rammelsbergite (NiAs$_{2}$), r2SCAN cell and atomic positions, with b > a > c; DFT (r2SCAN); specific Sharvin conductance, (001) plane 0.471 ×10¹⁵ S/m²; specific Sharvin conductance, (100) plane 0.416 ×10¹⁵ S/m²; specific Sharvin conductance, (010) plane 0.428 ×10¹⁵ S/m²; specific Sharvin conductance, (110) plane 0.426 ×10¹⁵ S/m²; specific Sharvin conductance, (101) plane 0.483 ×10¹⁵ S/m²; specific Sharvin conductance, (011) plane 0.467 ×10¹⁵ S/m²
single Ca atom on freestanding pristine monolayer InSe; r2SCAN+rVV10 (remark: not checked against measurements; may not be converged); ΔE‡ for passage through the sheet from the most stable site 2.17 eV
gaseous Sr(O2CH), name: (formato)strontium; ωB97M-V without VV10//ωB97X-D3(BJ); total dipole moment 1.40 D
free-standing (100) film of 2 cation layers cut from body-centred tetragonal (P42/mnm) AlN, 5.3 x 5.3 x 3.1 Å reference cell for hkl, uncovered surfaces; r2SCAN+rVV10 (remark: not checked against measurements; the film left that phase as it relaxed, and what it became depends on the search); average bond length of 3-fold coordinated surface N 1.78 Å; mean net Bader charge of surface N coordinated to 3 metal atoms -2.41 e
surface reaction CH$_{3}$C(O)CHCCH_ads → CH$_{3}$CCHCCH_ads + O_ads on IrAl(110), Al/Ir termination; r2SCAN+rVV10//rev-vdW-DF2 (remark: not checked against measurements); ΔE of reaction with adsorbates at infinite separation 0.07 eV
pristine Mo(110), N atom (bonded to 2 C and Hf, and to Mo of the surface; one of 3 alike) of intact adsorbed HfCp(NMe2)3, coverage = 0.89/nm2; RPBE ΔSCF on r2SCAN+rVV10 geometries (remark: not checked against measurements); E$_{B}$(N 1s) + Φ(adsorbate-free surface) − E$_{B}$(N 1s, N bonded to 2 C and Hf in gas-phase HfCp(NMe2)3) 0.43 eV
pristine W(110), O atom (in ClMoO2; bonded to Mo, and to W of the surface; one of 2 alike) of reacted MoO2Cl2 (split into ClMoO2 (on W) and Cl (on W)), coverage = 0.88/nm2; PBEsol ΔSCF on r2SCAN+rVV10 geometries (remark: not checked against measurements; other products may be lower); O 1s binding energy shift relative to O bonded to Mo in gas-phase MoO$_{2}$Cl$_{2}$ (work function of the adsorbate-free surface added) -3.32 eV
aqueous Si-Ge scission with F⁻ as the etching species (SiH$_{3}$-GeH$_{3}$ cluster for SiGe), associative pathway, 3 additional explicit waters, etchant concentration 1 mol/L; ωB97M-V/C-PCM//B3LYP-D4 (remark: this method missed its lab check; no saddle was found, so a constrained structure stands in for it; in ωB97M-V/SMD it lies below a neighboring minimum, so is no barrier from that side); Gibbs free energy of TS2 (Si–Ge bond cleavage) relative to the separated reactants at 25 °C 51.7 kJ/mol
AlHMe2 adsorbed on bare Si(100), with buckled dimers (p(2×2)), not dissociated, surface concentration 0.85E14 cm-2; r2SCAN+rVV10 (remark: at best metastable, as a reacted form is lower in r2SCAN+rVV10); Bader net charge on the adsorbed molecule or its fragments -0.01 e; adsorption-induced change in vacuum level, ΔE$_{vac}$ -0.68 eV
gaseous HfCl3(NiPr2), name: trichloro(diisopropylamido)hafnium; ωB97M-V without VV10//ωB97X-D3(BJ) (remark: not checked against measurements); mean static electronic polarizability volume α′ 24.0 Å3
amorphous In-Ga-Zn-O (In:Ga:Zn = 10:1:1), O atom (neighbours In at 2.10 Å (which has 5 O), In at 2.10 Å (5 O), In at 2.19 Å (6 O)), quenched, defect-free, sample ID 2, 1 eV broadening applied, energy calibrant: measured ZnO peak; LAK with a full core hole on r2SCAN geometries (remark: not checked against measurements; a learned potential made the glass); maximum cross-section σ$_{max}$ of the 1st of 4 O K-edge absorption peaks 0.82 Mb; O K-edge XANES peak height (absolute cross section, 2nd of 4 peaks) 0.74 Mb; oxygen K-edge X-ray absorption cross section at peak 3 of 4 0.90 Mb; O K-edge XAS peak cross-section (peak 4 of 4) 0.30 Mb
gas-phase dissociative ionization e⁻ + AlMe(OH) → Al(OH) + CH3⁺ + 2 e⁻; CCSD(T)//ωB97X-D3(BJ) (remark: not checked against measurements); thermodynamic energy threshold E$_{thr}$ at 0 K 11.17 eV